First-principles data

PET-OMat-S (machine-learned potential) run on SrTeSe₂ [P4mm, tetragonal] finished: elastic stiffness constant C44 = 3.55 GPa, ν_VRH = 0.376
MACE-MPA-0 (machine-learned potential) run on Cd₂GaBiO₆ [R3, rhombohedral], cell parameters taken from Mg₂GaBiO₆ finished: elastic stiffness constant C44 = 66.01 GPa, ν_VRH = 0.381, longitudinal acoustic velocity (polycrystalline average) = 6.121 km/s, transverse acoustic velocity v_T in polycrystalline form = 2.684 km/s, θ_D from the mean sound velocity = 400.2 K
PET-MAD-S 1.6 (machine-learned potential) run on HfAg₃ [P4/nmm, tetragonal] finished: elastic stiffness constant C44 = 58.61 GPa, ν_VRH = 0.346, longitudinal acoustic velocity (polycrystalline average) = 3.408 km/s, transverse acoustic velocity v_T in polycrystalline form = 1.653 km/s, θ_D from the mean sound velocity = 209.0 K
r²SCAN run on LiAg₃ [Pm3̄m, cubic], cell parameters taken from PtAg₃ finished: elastic stiffness constant C44 = 37.69 GPa, ν_VRH = 0.345, longitudinal acoustic velocity (polycrystalline average) = 3.620 km/s, transverse acoustic velocity v_T in polycrystalline form = 1.762 km/s, θ_D from the mean sound velocity = 230.6 K
GGA-PBEsol run on LiLuNiGe [F4̄3m, cubic] finished: elastic stiffness constant C44 = 69.47 GPa, ν_VRH = 0.258, longitudinal acoustic velocity (polycrystalline average) = 4.554 km/s, transverse acoustic velocity v_T in polycrystalline form = 2.601 km/s, θ_D from the mean sound velocity = 353.3 K
PET-OMAD-S (machine-learned potential) run on Ga₂Al₃N₄P [I4̄m2, tetragonal] finished: elastic stiffness constant C44 = 111.5 GPa, ν_VRH = 0.290, empirically estimated Vickers hardness = 11.79 GPa, longitudinal acoustic velocity (polycrystalline average) = 7.950 km/s, transverse acoustic velocity v_T in polycrystalline form = 4.323 km/s, θ_D from the mean sound velocity = 623.4 K
PET-OMat-S (machine-learned potential) run on RhBO₃ [R3̄c, rhombohedral] finished: elastic stiffness constant C44 = 114.9 GPa, ν_VRH = 0.272, longitudinal acoustic velocity (polycrystalline average) = 7.736 km/s, transverse acoustic velocity v_T in polycrystalline form = 4.332 km/s, θ_D from the mean sound velocity = 684.7 K
MACE-MPA-0 (machine-learned potential) run on AcCd2BiO6 [R3] finished: elastic stiffness constant C44 = 39.99 GPa, ν_VRH = 0.337, longitudinal acoustic velocity (polycrystalline average) = 4.389 km/s, transverse acoustic velocity v_T in polycrystalline form = 2.178 km/s, θ_D from the mean sound velocity = 289.5 K